Computed values

CrNb3S6 (No. 182) was studied in DFT (r2SCAN), where its mean atoms-in-molecules (AIM) basin volume for Cr equals 9.9 Å3, its mean atoms-in-molecules (AIM) basin volume for Nb equals 13.2 Å3 and its mean atoms-in-molecules (AIM) basin volume for S equals 21.2 Å3.

Within r2SCAN+U, CaCrSi2O6 (No. 61) is found to have a Cr quadrupolar coupling constant C_Q (absolute value) of 13.8 MHz and a highest NQR transition frequency for Cr of 6.91 MHz.

RbH2AsO3Se (No. 8) was studied in DFT (r2SCAN), where its ΔE_f equals -1.24 eV per atom.

Within DFT (r2SCAN), Sc5Mg2RuIr2 (No. 127) is found to have a spectral position of the reflectivity minimum of 420 nm and a reflectivity at the dip wavelength of 47 %.